Formula; Symmetry; Theory; Remark; Result
AlSb(110) deposited on ScAlN2(110) [wurtzite (10-10)]; -; r2SCAN+rVV10; -; "work of separation 1.36 J/m²; shortest distance across 1.86 Å; interface dipole 2.18 eV"
Y4GeN3; P6_3/mmc; r²SCAN; -; "strain at the best match to ZnO(0001) that keeps its symmetry 7.1 %; smallest cell that fits ZnO(0001) within 2% 172 Å²; strain at the best simple match to ZnO(0001) that keeps its symmetry 7.3 %; strain at the best simple match to ZnO(0001) 7.3 %"
CaCO3(10-14) deposited on NaNO3(10-14); -; r2SCAN+rVV10; -; "work of separation 0.824 J/m²; shortest distance across 2.29 Å; interface dipole 0.206 eV"
HgI2(001)/Ca4P2O(001) stack; -; r2SCAN+rVV10 with HSE06 band edges; -; "valence offset (film less substrate) -0.738 eV; conduction offset (film less substrate) -1.00 eV"
Ti6InSb; Amm2; r²SCAN; -; formation energy -0.3 eV/atom
junction between In0.1875Ga0.8125As0.1875Sb0.8125 and GaSb on GaSb(001); -; HSE06 + spin-orbit coupling; -; "electron barrier from the first layer into the second 0.296 eV; hole barrier from the first layer into the second -0.0506 eV; theoretical first layer's gap 0.344 eV; theoretical second layer's gap 0.589 eV"
Cr5B3(001) deposited on V(110); -; r2SCAN+rVV10; -; "work of separation 6.64 J/m²; shortest distance across 2.08 Å; contact potential 0.0211 eV"
TiAl(110) deposited on Sr2Ta2O7(010); -; r2SCAN+rVV10; this method failed a lab check: work of separation; work of separation 1.38 J/m²
Al(100) deposited on CdZnTe2(100) [zincblende (110)], coincidence cell 3; -; r2SCAN+rVV10; -; "shortest distance across 2.67 Å; interface dipole -0.261 eV"
CoSn(10-10) deposited on CuS(0001); -; r2SCAN+rVV10; -; shortest distance across 2.08 Å
P63/mmc Zn(0001) on Im-3m Ta(110), fit 2; -; r2SCAN+rVV10; -; "work of separation 3.29 J/m²; shortest distance across 2.74 Å; contact potential -0.586 eV"
Na2O(110) deposited on ZnSe(110); -; r2SCAN+rVV10; -; "work of separation 1.36 J/m²; shortest distance across 1.97 Å; interface dipole -3.25 eV"